Simulation summary

BiIn₂V₉ (P3̄c1), (101̄2)-oriented surface by DFT-r2SCAN → work function 3.9 eV
InFr₅Te₄ (C2) by r2SCAN+rVV10 → volume 51 Å³/atom
FeS (P-62m) by DFT-HSE06 → theoretical band gap 2.1 eV [experiment: FeS (P-62c): band gap 0.1 eV (p-type)]
HgBeTe2 (P42/m) by AFQMC on cohesion (with the RPA's size correction) → cohesive energy by AFQMC 2.42 eV per atom, share of the cohesive energy that comes from correlation 47 %
FeCsSiO₄ (Pmc2₁) by DFT-HSE06 → volume 17 Å³/atom
TaZn₂Y₂N₅ (Cm) by DFT-r2SCAN → volume 13 Å³/atom
WGaLaO₆ (P2₁/c) by DFT-r2SCAN → theoretical least direct gap 3.56 eV
GaMn₂Po (I4/mmm) by DFT-r2SCAN → bulk modulus 25 GPa
Cr₂Ge₃O₁₀ (Cm) by r2SCAN+rVV10 → density 5.73 g/cm³, energy above competing phases 24 meV/atom, cohesive energy 5.23 eV/atom
RuO₇N₂ (P4bm) by r2SCAN+rVV10 → volume 12 Å³/atom
Rh₃Mg (Imm2) by DFT-r2SCAN → theoretical band gap 0.0 eV
Nb₇Ge (C2/m) by DFT-r2SCAN → formation energy -0.1 eV/atom